Computed values

DFT-r2SCAN run on tetragonal La8Pb5Ge (#82) finished: energy given off on taking up solid Mg = 0.07 eV per Mg atom, mass that the first step takes up as Mg = 14.5 %